diamond cubic Si in Fd-3m, C on Si's site next to interstitial Co, charge 0, spin 1/2, about C2v symmetry, nucleus: Co with 9 Si at 2.34 to 2.66 Å, part of the defect and with the most spin
functional: DD-PBE0 on HSE06 geometries
remark: not checked against measurements
quadrupole coupling eQVzz/h of ⁵⁹Co: -104 MHz

bixbyite In2O3 in Ia-3, substitutional Co impurity at the In site (CoIn), charge +1, spin 1/2, on the In site with 6 O at a mean 2.18 Å, about S6 symmetry, nucleus: Co with 6 O at 1.94 Å, part of the defect and with the most spin
functional: r2SCAN on HSE06 geometries
remark: not checked against measurements
quadrupole coupling eQVzz/h of ⁵⁹Co: 112 MHz

monoclinic HfO2, substitutional Co impurity at the Hf site (CoHf), charge -2, spin 3/2, about C1 symmetry, nucleus: Co with 6 O at 2.06 to 2.29 Å, part of the defect and with the most spin
functional: DD-PBE0 on HSE06 geometries
remark: not checked against measurements
quadrupole coupling eQVzz/h of ⁵⁹Co: 65.0 MHz

wurtzite GaN in P63mc, interstitial Co, charge +1, spin 1, about C3v symmetry, nucleus: Co with 6 N at 2.13 to 2.41 Å and 6 Ga at 2.26 to 2.56 Å, part of the defect and with the most spin
functional: r2SCAN on HSE06 geometries
remark: not checked against measurements
quadrupole coupling eQVzz/h of ⁵⁹Co: -8.52 MHz